DFT results

At the transition-state theory on r²SCAN+rVV10 (no better than guessing on published processes) level, the initial uptake of tricarbonyl(trimethylenemethane)ruthenium with no inhibitor on bare Ru(0001) versus hydroxylated hexagonal La2O3(0001), with 10.0 OH per nm² (precursor at 10 Pa) (remark: this method missed its lab check on sticking probabilities; first steps on ideal surfaces, not a film's selectivity; the slab has a lower form; this approach missed its lab check on selectivity; uptake on Ru(0001) may be too high) shows a log10 of the Ru(0001)/La2O3 uptake rate ratio at 150 °C of 4.8.